Simulation summary

alpha-quartz GeO₂ (P3₁21), complex of phosphorus substituting for germanium and aluminum substituting for germanium (PGe–AlGe), charge +1, spin 1/2, about C1 symmetry, nucleus: Ge with 4 O at 1.72 to 1.83 Å, 1.83 Å from the atom with the most spin; DD-PBE0 on HSE06 geometries (remark: HSE06, which gave the structure, may spread the hole too far); quadrupole coupling eQVzz/h of ⁷³Ge: -48.5 MHz; net spin on the atom (in its Voronoi cell): -0.008 electrons